Calculations on ZrMgSi (P-6m2) (constrained to the ZrZnSi lattice) with r²SCAN yield an average distance from each atom to its closest neighbor of 2.506 Å and an average Mg-site bond length (3 nearest neighbors) of 2.295 Å.
With r²SCAN+SOC, we obtain for AlInSbBi (Pmm2) an average volume per atom of 34 Å^3/atom.
With DFT-LDA, we obtain for Co4Ni (Immm) a magnetic moment of 1.4 Bohr magnetons per atom.
Calculations on YZrAs (I4/mmm) with HSE12 yield an average volume per atom of 22 Å^3/atom.